- YCoFeSiGe (P-4m2, #115), periodic 1/1 multilayer: LAK N(E) within ~0.4 eV of EF 0.526 states/eV per atom
- WHfS4 (Cmm2): r²SCAN+D3(BJ) N(E) within ~0.4 eV of EF 0.482 states/eV per atom